DFT results

(100)-oriented TiRh₂Sn surface (I4/mmm, tetragonal), 4.1 Å film by hybrid DFT (HSE06) → mean density of states in a window of roughly ±0.2 eV centred on E_F 0.709 states/eV per atom
(100)-oriented Sc₂NiIn₂Sn₄ surface (Cmmm, orthorhombic), 8.5 Å film by SG4 → mean density of states in a window of roughly ±0.2 eV centred on E_F 0.677 states/eV per atom
Ru3B (Cmcm), (110) surface, 8.0 Å film by r²SCAN+D3(BJ)-ATM+SOC → mean density of states in a window of roughly ±0.2 eV centred on E_F 1.037 states/eV per atom
(010)-oriented BaPtZn₃ surface (Cmc2₁, orthorhombic), 6.0 Å film by hybrid DFT (HSE06) → mean density of states in a window of roughly ±0.2 eV centred on E_F 0.524 states/eV per atom
Sc₃Zr, (0001) thin film, about 8 Å thick, with Lu for the outermost Sc by DFT (PBEsol) → mean density of states in a window of roughly ±0.2 eV centred on E_F 1.550 states/eV per atom
Ta2Mo3 (P4/mmm), (101) surface, 12.5 Å film by r²SCAN+SOC → mean density of states in a window of roughly ±0.2 eV centred on E_F 0.760 states/eV per atom
(010)-oriented CoIn₂ surface (Fddd, orthorhombic), 7.0 Å film by hybrid DFT (HSE06) → mean density of states in a window of roughly ±0.2 eV centred on E_F 0.247 states/eV per atom, spin polarization near the Fermi level 8.32 %, maximum spin magnetic moment on a single atom 1.776 μB
(311)-oriented Cu3Au-type Pt₃In surface, 3.6 Å film by r²SCAN+SOC → mean density of states in a window of roughly ±0.2 eV centred on E_F 0.834 states/eV per atom